crystal  symmetry  case  functional  result
orthophosphoric acid  Cm  P = 4 GPa  HSE06+D3  longest distance from H to its first shell of neighbours 0.986 Å; change in volume -15.39 %
C16H14IN3S2  P1  -  r2SCAN+D3(BJ)  longest distance from H to its first shell of neighbours 1.091 Å
C4H7BrINTe2  Cc  under uniaxial strain of +2% in the [001] direction  HSE06  longest distance from H to its first shell of neighbours 1.095 Å; mean transverse strain -0.131 %
C10H10Cl4N2Pt  C2/m  P = 3 GPa  r2SCAN+D3(BJ)  longest distance from H to its first shell of neighbours 1.080 Å; change in volume -10.31 %
Si2H2Cl4  P21/c  under uniaxial strain of +1.5% in the [001] direction  r2SCAN+rVV10  longest distance from H to its first shell of neighbours 1.475 Å
C26H10F2N4S2  P-1  P = 3 GPa  HSE06+D3  longest distance from H to its first shell of neighbours 1.081 Å; change in volume -14.40 %
C7H3IN4  P21  P = 1.5 GPa  r2SCAN+D3(BJ)  longest distance from H to its first shell of neighbours 1.081 Å; change in volume -8.625 %
C22H24S2  P-1  -  HSE06+D3  longest distance from H to its first shell of neighbours 1.096 Å
C5H4F2OS2  C2/c  +1% biaxial strain parallel to (100)  HSE06+D3  longest distance from H to its first shell of neighbours 1.091 Å
C3H5N5  P21/c  P = 2 GPa  r2SCAN+D3(BJ)  longest distance from H to its first shell of neighbours 1.088 Å; change in volume -10.22 %
C12H4I4O2S4  P-1  P = 4 GPa  r2SCAN+rVV10  longest distance from H to its first shell of neighbours 1.078 Å; change in volume -14.44 %
C6H11NSe5  P1  -  HSE06+D3  longest distance from H to its first shell of neighbours 1.493 Å
C8H4N2S2  P21/c  at 3 GPa  HSE06+D3  longest distance from H to its first shell of neighbours 1.080 Å; change in volume -15.41 %
Sn2H2Cl4  P21/c  P = 2 GPa  r2SCAN+rVV10  longest distance from H to its first shell of neighbours 1.692 Å; change in volume -12.34 %
C3H6NSb  C2/c  at 4 GPa  r2SCAN+D3(BJ)  longest distance from H to its first shell of neighbours 1.085 Å; change in volume -18.12 %
C6H4ClNO2  P1  P = 2 GPa  r2SCAN+D3(BJ)  longest distance from H to its first shell of neighbours 1.083 Å; change in volume -10.01 %